| formula | case | theory | remark | E_seg at the most stable segregation site, relative to a substitutional site in bulk NiAl (negative if bound) [eV] |
|---|---|---|---|---|
| Cl occupying a Ni site at the coincidence-site-lattice Σ7 (321)[-111] symmetric tilt boundary in CsCl-type NiAl | areal solute density 1/0.92 nm⁻² | RPBE | not checked against measurements; the solute relaxes over 1 Å off that site | -1.27 |